Computed values

r²SCAN+rVV10 run on ThOSe(001) [P4/nmm]/Si(100) [Fd-3m] interface finished: work of separation = 0.827 J/m², shortest distance across = 2.58 Å, interface dipole = -0.169 eV
DFT (r2SCAN) run on eskolaite (Cr₂O₃) finished: magnetic moment = 0.00 μB per atom
r²SCAN+rVV10 with HSE06 band edges run on Bi₄Ge₃O₁₂(100) [I-43d]/MgO(100) [Fm-3m], coincidence cell 2 finished: valence offset (film less substrate) = -0.175 eV, conduction offset (film less substrate) = -2.29 eV
r²SCAN+rVV10 run on Immm Na2PtO2(010) on Pm-3m BaSnO3(100) finished: work of separation = 1.28 J/m², shortest distance across = 2.21 Å, interface dipole = -0.398 eV
r²SCAN+rVV10 with HSE06 band edges run on P63/mmc Re(0001) on I4/mmm SrO2(001) (remark: this method failed a lab check: a barrier's change between two metals on one substrate) finished: electron barrier = 3.89 eV, hole barrier = 0.815 eV
DFT (r2SCAN) run on ThNiAs₂ (space group P4/nmm, no. 129) finished: mass that the first step takes up as Mg = 2.8 %
r²SCAN+rVV10 run on arsenene/Sb₂Te₃ bilayer finished: binding energy = 14.5 meV/Å², spacing = 3.48 Å, interface dipole = 0.0643 eV
r²SCAN+rVV10 run on LiGa(111) [Fd-3m]/Ni₃Si(111) [Pm-3m] interface finished: work of separation = 1.94 J/m², shortest distance across = 2.38 Å, contact potential = -2.21 eV
r²SCAN+rVV10 run on Li(111) [Im-3m]/Tm(0001) [P6₃/mmc] interface, coincidence cell 4 finished: work of separation = 1.42 J/m², shortest distance across = 2.93 Å, contact potential = -0.512 eV
r²SCAN+rVV10 run on Ni(100) [Fm-3m]/MgTe₂(100) [Pa-3] interface (remark: this method failed a lab check: work of separation) finished: work of separation = 1.81 J/m²
r²SCAN+rVV10 run on Mo(110) [Im-3m]/YScO₃(001) [Pnma] interface, coincidence cell 2 finished: shortest distance across = 2.21 Å, interface dipole = 1.92 eV
r²SCAN+rVV10 run on ScPt(111) [Pm-3m]/ThO₂(111) [Fm-3m] interface (remark: this method failed a lab check: work of separation) finished: work of separation = 1.42 J/m²
r²SCAN+rVV10 run on MgAl₂O₄(111) [Fd-3m]/Ba₃As₂O₈(0001) [R-3m] interface finished: work of separation = 2.22 J/m², shortest distance across = 1.88 Å, interface dipole = 0.921 eV
r²SCAN+rVV10 run on Pb(111) contact to single-layer MoSe₂ finished: unrelaxed work of separation = 0.441 J/m², spacing = 3.31 Å, work function of the contact = 3.77 eV, change of vacuum level on adding the sheet = 0.508 eV
r²SCAN+rVV10 run on HoTe(100) [Fm-3m]/AlGaAs₂(100) [P-4m2] [zincblende (110)] interface finished: shortest distance across = 2.67 Å, interface dipole = -1.42 eV
r²SCAN+rVV10 run on C2/c GdNbO4(010) on P-3m1 CaMg2As2(0001) finished: work of separation = 0.762 J/m², shortest distance across = 2.02 Å, interface dipole = -0.354 eV
r²SCAN+rVV10 with HSE06 band edges run on CaBr₂(010) [Pnnm]/BaSnO₃(100) [Pm-3m], coincidence cell 2 finished: valence offset (film less substrate) = 1.71 eV, conduction offset (film less substrate) = 5.01 eV
r²SCAN+rVV10 run on MnIr(110) [P4/mmm]/CrGeTe₃(0001) [R-3] interface (remark: this method failed a lab check: work of separation) finished: work of separation = 1.92 J/m²
HSE06+SOC run on AlGaN (Al fraction 0.125)/AlGaN (Al fraction 0.4375), strained to AlN (0001) finished: electron barrier from the first layer into the second = 0.398 eV, computed first layer's gap = 3.58 eV, computed second layer's gap = 4.26 eV
a dielectric-dependent hybrid+SOC run on BiAlO₃/SrTiO₃, strained to NdGaO₃ (001) (remark: this method failed a lab check: barrier for electrons) finished: electron barrier from the first layer into the second = 0.369 eV
r²SCAN+rVV10 run on PtS2 on BiOI finished: binding energy = 12.7 meV/Å², spacing = 3.55 Å, interface dipole = 0.0966 eV
HSE06 with r²SCAN's spin-orbit shift run on phosphorene/MoTeSe bilayer finished: computed lower sheet's gap = 1.59 eV, computed upper sheet's gap = 1.55 eV
r²SCAN+rVV10 with HSE06 band edges run on Fm-3m Ag(110) on P-1 Te3SeO8(001) (remark: this method failed a lab check: a barrier's change between two metals on one substrate) finished: electron barrier = 0.658 eV, hole barrier = 3.26 eV
r²SCAN+rVV10 with HSE06 band edges run on CaMg₂Bi₂(0001) [P-3m1]/Ta₂O₅(100) [C2/c] finished: valence offset (film less substrate) = 5.01 eV, conduction offset (film less substrate) = 0.890 eV
DFT (r2SCAN) run on SiN₂ (space group Pa-3, no. 205) finished: formation energy = -0.62 eV per atom
r²SCAN+rVV10 with HSE06 band edges run on ThO₂(110) [Fm-3m]/Cu₃VS₄(110) [P-43m] finished: valence offset (film less substrate) = -1.79 eV, conduction offset (film less substrate) = 2.24 eV
r²SCAN+rVV10 with HSE06 band edges run on R-3m As(0001) on Fm-3m SrF2(111) (remark: this method failed a lab check: a barrier's change between two metals on one substrate) finished: electron barrier = 3.90 eV, hole barrier = 5.17 eV
r²SCAN+rVV10 run on SnF₃(100) [Fm-3m]/LiBr(100) [Fm-3m] interface finished: work of separation = 0.371 J/m², shortest distance across = 1.96 Å, interface dipole = -0.214 eV
hybrid DFT (HSE06) run on Pb₂O₃ (space group P2₁/c, no. 14) finished: computed least direct gap = 2.17 eV, computed band gap with spin-orbit coupling = 1.97 eV
r²SCAN+rVV10 run on Fe₂B(001) [I4/mcm]/Zr₃GeO₈(001) [I-42m] interface (remark: this method failed a lab check: work of separation) finished: work of separation = 2.26 J/m²
r²SCAN+rVV10 run on ZrB₂(10-11) [P6/mmm]/MgO(100) [Fm-3m] interface finished: shortest distance across = 2.37 Å, interface dipole = 1.56 eV
r²SCAN+rVV10 run on MnPt(001) [P4/mmm]/Ba₂ZrO₄(001) [I4/mmm] interface (remark: this method failed a lab check: work of separation) finished: work of separation = 0.832 J/m²